DFT results

O vacancy near the interface of amorphous SiO2 on single-layer MoS2, 1.8 Å from interface 1 in a-SiO2, coordinated by 2 Si by HISS (remark: one site in one model; one charge is only metastable; not converged with the cell's size; the same calculation in HSE06 missed its lab check) -> transition level above valence band of monolayer MoS2 (+1/0) -0.43 eV